Simulation summary

formula	space group	case	functional	electronic DOS in a window of about ±0.4 eV centered on the Fermi energy [states/eV per atom]
hexagonal AuSrAs	P$\bar{6}$m2, No. 187	neutral Au-on-As antisite defect, 24-atom simulation cell	DFT (r2SCAN)	0.260